Within HSE, a N–N defect pair (Nᵢ–Nᵢ) in wurtzite AlN (charge +1, spin 1/2, about C1 symmetry, nucleus: Al with 4 N at 1.85 to 1.88 Å, 2.91 Å from the atom with the most spin) is found to have an e²qQ/h of ²⁷Al of -4.27 MHz, a quadrupole asymmetry parameter of 0.81, a site spin magnetisation (Voronoi-cell integration) of 0.009 electrons, a net s-electron spin within the atom's projector augmented-wave sphere of 0.002 electrons, a PAW-sphere p spin population of the atom of 0.004 electrons and an atomic d spin population ρd (PAW sphere) of 0.001 electrons.